Simulation summary

formula, symmetry, case, method, remark, result, experiment
decomposition of surface-bound CHCHCHCHC to surface-bound CCHCHCHC and hydrogen adatom on Ru(0001), -, -, optB88-vdW//rev-vdW-DF2, not checked against measurements, reaction energy (each species adsorbed separately) -0.41 eV, -
Cu, Fm-3m, "substitutional Rh (Cu site) at the 1/2⟨110⟩ dislocation of 60° character, b = 1/2⟨110⟩, line direction ⟨110⟩, slip plane (111), defect spacing of 7.6 Å along the line", RPBE on PBEsol geometries, the same calculation in r2SCAN missed its lab check, binding energy to the dislocation (positive if they attract) 0.06 eV, -
the CsCl-type IrAl(110) / 7 atomic planes of N-terminated rock-salt TaN(111) / CsCl-type IrAl(110) junction, -, "listed from the bottom up, matched at 8:12:8 surface cells, strained by up to 3.2%, each crystal's close-packed rows turned from the last one's by 7° then 7°", PBEsol + Landauer transport, the same calculation in r2SCAN missed its lab check on sharp joins of pure metals; an idealized interface; a layer is distorted or partly rebuilt; a lower structure may exist, specific resistance 14.6 fΩ m²; mean electron reflection probability 81.9 %; Landauer conductance per area 0.05608 ×10¹⁵ S/m², -
cubic Zn3N2, -, -, optB88-vdW//rev-vdW-DF2, not checked against measurements, energy of formation 0.01 eV per atom, "formation enthalpy -22.2 kJ/mol (cubic D5_3 type, 298 K)"
amorphous In-Ga-Zn oxide (In:Ga:Zn = 2:2:1), -, "Ga atom (bonded to 4 O at 1.83 to 1.88 Å), defect-free, quenched sample 5", LAK on r²SCAN geometries, such values missed their lab check; a learned potential made the glass, quadrupole coupling C_Q of ⁷¹Ga 19.3 MHz, -
vacant O site near the interface of orthorhombic-phase Hf0.5Zr0.5O2(100) on amorphous SiO2, -, "at a depth of 2.1 Å in amorphous SiO2 from interface 2, 2-fold coordinated by Si", TASK, one site in one model; one charge is only metastable; the same calculation in HSE06 missed its lab check, transition level above valence band of orthorhombic Hf0.5Zr0.5O2 (+1/0) -0.02 eV, -
monoclinic Ga2O3, -, "pair made of an O interstitial and an O interstitial, q = -2", r2SCAN meta-GGA, such values missed their lab check, initial-state O 1s binding-energy shift from the perfect crystal (mean over 2 atoms 0.7 Å from the defect's centre) 0.31 eV; initial-state O 1s binding-energy shift from the perfect crystal (mean over 2 atoms 2.4 Å from the defect's centre) -1.15 eV; initial-state O 1s binding-energy shift from the perfect crystal (mean over 2 atoms 2.7 Å from the defect's centre) -0.54 eV; initial-state O 1s binding-energy shift from the perfect crystal (mean over 2 atoms 2.9 Å from the defect's centre) -1.21 eV; initial-state O 1s binding-energy shift from the perfect crystal (mean over 2 atoms 3.2 Å from the defect's centre) -0.73 eV; initial-state O 1s binding-energy shift from the perfect crystal (mean over 2 atoms 3.9 Å from the defect's centre) -0.97 eV, -
bare TiN(100), -, "bis(ethylcyclopentadienyl)ruthenium adsorbed on a full inhibitor layer of N,N-dimethylaniline (bound by PhNMe2 → C8H10N* + ½ H2; 2.2 per nm²), less one molecule per cell,, 1.78 nm² cell", rev-vdW-DF2//r²SCAN+rVV10, not checked against measurements; its electronic state is in doubt, molecular adsorption energy (negative if bound) -1.20 eV, -
single Zn atom on free-standing ML 1H-MoS2 with a pair of nearest-neighbour vacant S columns, -, -, r²SCAN+rVV10, this method missed its lab check, "binding energy (at its deepest site, against the free atom, positive if bound) 1.40 eV; energy relative to the free atom (at the transition state for passing through) 0.41 eV; energy relative to bulk Zn (at its deepest site) 0.29 eV; energy relative to bulk Zn (at the transition state for passing through) 2.09 eV; energy relative to an adatom on the pristine sheet (at its deepest site) -1.20 eV; energy relative to an adatom on the pristine sheet (at the transition state for passing through) 0.60 eV", -
neutral hydrolysis of the Si–H bond of SiGe in aqueous media (cluster model: Si(GeH3)3–H), -, "3 additional explicit water molecules, pure water, associative mechanism", ωB97M-V/SMD//B3LYP-D4, this method missed its lab check, gas-phase electronic part of the Gibbs energy barrier at 25 °C 134.1 kJ/mol; continuum solvation part of the Gibbs energy barrier at 25 °C -27.8 kJ/mol; zero-point part of the Gibbs energy barrier at 25 °C -9.7 kJ/mol; thermal enthalpy part of the Gibbs energy barrier at 25 °C -1.6 kJ/mol; entropic (-TΔS) part of the Gibbs energy barrier at 25 °C 49.3 kJ/mol, -
gas-phase protolysis ScCp3 + HI → ScCp2I + CpH, -, -, PBE0-D3(BJ)//ωB97X-D3(BJ), the same calculation in ωB97M-V missed its lab check on transition metals' reaction enthalpies, reaction enthalpy at 298 K -100.5 kJ/mol, -
an O vacancy holding one H in amorphous Ga-Zn oxide (Ga:Zn = 1:1), -, mean over sites, DD-PBE0, "a learned potential made the glass; not checked against measurements; leaves out levels buried in the valence band, so may be too shallow; some of its traps are shallow in r2SCAN, and may ionise in a larger cell", filled Kohn-Sham defect level relative to the conduction band minimum (charge -1) -2.72 eV, -
O vacancy near the interface of m-HfO2(001) on a-SiO2, -, "5.9 Å into the monoclinic HfO2 from interface 1, total charge 0, reaction: among the atoms of the O vacancy + H2, a step that breaks Hf-H, Hf-H and Hf-H and forms Hf-H and Hf-H", RPBE, one path at one site in one model; a more direct path may be much lower; not checked against measurements, forward barrier 0.16 eV; reverse barrier 0.11 eV, -
the reaction SiI3* → SiI2* + I* on Si-terminated tetragonal MoSi2(112), -, -, harmonic transition-state theory on rev-vdW-DF2, this method missed its lab check on barriers; a pose with a barely broken bond is lower, "log10 of the backward rate constant in s⁻¹ (300 °C, per site at unit coverages) 6.7", -
"As dangling bond, one As, one Ga and one In backbond, near the Al2O3/In0.5Ga0.5As(001) interface with As-terminated In0.5Ga0.5As", -, "1.3 Å into the In0.5Ga0.5As from interface 1, the upper As-terminated (001) face of In0.5Ga0.5As against Al2O3, total charge 0, reaction: As-H + H′2 → As-H′ + HH′", r2SCAN meta-GGA, one path at one site in one model; only H's modes are counted; not checked against measurements, zero-point correction to the forward barrier (with hydrogen) -0.103 eV; zero-point correction to the forward barrier (with deuterium) -0.073 eV; zero-point correction to the reverse barrier (with hydrogen) -0.063 eV; zero-point correction to the reverse barrier (with deuterium) -0.044 eV; zero-point correction to the reaction energy (with hydrogen) -0.040 eV; zero-point correction to the reaction energy (with deuterium) -0.028 eV, -
isolated system of one neutral helium atom and one neutral rhenium atom, -, "lowest-energy state found, with respect to the isolated atoms", scalar-relativistic Hartree-Fock, not checked against measurements, interaction energy (0.35 Å apart) 683.3 eV; interaction energy (0.4 Å apart) 484.5 eV; interaction energy (0.45 Å apart) 350.3 eV; interaction energy (0.5 Å apart) 257.6 eV, -
rock-salt MgO supercell with 2 of its 16 Mg atoms replaced by Be, -, "(111)-oriented film, +1% biaxial epitaxial strain, one SQS supercell, P1 symmetry, apc ≤ bpc ≤ cpc", DFT (PBEsol), not checked against measurements, lattice constant a 4.207 Å; lattice constant b 4.208 Å; lattice constant c 4.227 Å; volume per formula unit 18.70 Å³; largest deviation of a cell angle from 90° 1.1 degrees, -
reaction NiCl2(AsH3)(g) → NiCl2(g) + AsH3(g), -, -, r²SCAN-D4//ωB97X-D3(BJ), not checked against measurements, bond dissociation energy at 0 K 0.67 eV, -
wurtzite BeO, P63mc, "Zn on Be's site, neutral, 1e20 defects/cm³, averaged over directions", HSE06 (partly with r²SCAN force constants) + T-matrix and Boltzmann transport, the same calculation in r2SCAN missed its lab check, reduction of the lattice thermal conductivity at 300 K 53 %; added thermal resistivity at 300 K 2.9 m K/kW, -
the gas-phase reaction MgPhCl → MgCl + Ph, -, -, PBE0-D3(BJ), -, Mg-C distance to the leaving ligand in the reactant 2.062 Å; total Wiberg-Mayer bond order to the leaving ligand 0.51; relaxed force constant of the bond that breaks 179 N/m; Bader charge on the leaving ligand in the reactant -0.76 e; electronic dissociation energy to unrelaxed fragments 308 kJ/mol, -
oxidation of the germanium model compound GeH2(GeH3)–GeH3 at its Ge–Ge bond by the ClO⁻ anion in water, -, "concerted oxidation with 3 additional explicit waters, etchant concentration 1 mol L⁻¹", ωB97M-V/SMD//B3LYP-D4, this method missed its lab check; the change with temperature is unreliable; ωB97M-V's barriers for Ge and SiGe are far above those from measured etch rates, "Gibbs energy barrier at 80 °C (largest rise from the reactants or any minimum reached first) 139.3 kJ/mol; log10 of the Eyring rate per bond in s⁻¹ (80 °C, 1 mol/L of etchant) -7.7", -
the 180° domain wall on (10-10) in wurtzite Al0.917Yb0.083N, -, "the zigzag inversion boundary IDB*, one random arrangement of 216 sites", r²SCAN+rVV10, -, lattice constant a (of a single domain) 3.157 Å; lattice constant c (of a single domain) 5.022 Å, -
NiRhAs, P4/nmm, DFT-r2SCAN optimised crystal structure, HSE06 + Boltzmann transport with a constant mean free path, the same calculation in r2SCAN missed its lab check, apparent carrier density from the size of the mean Hall coefficient at 295 K 1.98 ×10²² cm⁻³; Hall mobility at 295 K per nm of mean free path 1.03 cm²/(V s), -
substitutional Sn on the Se site in freestanding 1T-SnSe2 monolayer, -, -, dielectric-dependent range-separated hybrid r²SCAN, such values missed their lab check, transition level above valence band (+1/0) 1.25 eV; transition level below conduction band (+1/0) 1.12 eV; transition level relative to the vacuum level (+1/0) -5.80 eV; transition level above valence band (0/-1) 2.17 eV; transition level below conduction band (0/-1) 0.19 eV; transition level relative to the vacuum level (0/-1) -4.88 eV, -
oxygen vacancy in amorphous In–Ga–Zn–O (In:Ga:Zn = 5:1:3), -, "Δμ = 0 relative to ½O2, EF = CBM, sample 2 with 168 atoms", DD-PBE0, a learned potential made the glass; not checked against measurements, formation energy at the most stable site (charge +2) 2.20 eV; formation energy at the most stable site (charge 0) 2.29 eV, -
the reaction Cu(CH3N(CH3)CH2C(CH3)O)(dmap)* → Cu(dmap)* + CH3N(CH3)CH2C(CH3)O* on Al-terminated θ-CuAl2(001), -, dmap: 1-dimethylamino-2-propoxide, harmonic transition-state theory on RPBE//rev-vdW-DF2, an earlier saddle may be higher, "log10 of the backward rate constant in s⁻¹ (300 °C, per site at unit coverages) -1.6", -
amorphous InGaZnO_x (In/Ga/Zn molar ratio 1/3/2), -, "O vacancy holding one H (charge 0; as H on metal; the missing O was bonded to 2 Ga and 1 Zn; nearest metals Ga at 1.7 Å, Zn at 2.0 Å, Ga at 2.8 Å, Ga at 3.3 Å and Ga at 3.3 Å)", r2SCAN meta-GGA, not checked against measurements; a learned potential made the glass; it may ionize in a larger cell; this form is never the stable one in HSE06, "standard deviation of the whole ESR pattern from In, Ga and H hyperfine splittings 80.1 mT; standard deviation of the whole ESR pattern from In, Ga and H hyperfine splittings (without the nucleus that adds most) 28.4 mT; participation ratio of the spin (as a share of a cell of about 170 atoms) 0.039", -
gas-phase ion-pair formation e⁻ + SiEt3Cl → SiEt2Cl⁻ + C2H5⁺ + e⁻, -, -, r²SCAN-D4//ωB97X-D3(BJ), not checked against measurements, thermochemical threshold energy at 0 K 10.30 eV, -
gaseous ReO(NH2)⁻, -, "doublet, anion of: amidooxorhenium", ωB97X-D3(BJ), a ground state's spin is unsure, zero-point energy 0.706 eV; lowest harmonic wavenumber 153 cm-1; highest harmonic wavenumber 3682 cm-1, -
(20-25) twinning boundary in the WC-type phase of TaN, -, -, LAK + Landauer transport, "the same calculation in r2SCAN missed its lab check on pure metals' clean boundaries; sensitive to the cell, as the crystal has few channels", specific resistance 103 fΩ m²; mean electron reflection probability 67.6 %; Landauer conductance per area 0.006547 ×10¹⁵ S/m², -
cleavage of the InHF–Cl bond in gas-phase InHFCl, -, -, B2GP-PLYP-D3(BJ)//ωB97X-D3(BJ), not checked against measurements, bond dissociation energy at 0 K 3.85 eV, -
gas-phase dissociative electron attachment e⁻ + MoO2Cl2(SMe2) → MoO2Cl(SMe2)⁻ + Cl, -, -, ωB97M-V//ωB97X-D3(BJ), not checked against measurements, thermochemical threshold energy at 0 K 1.56 eV, -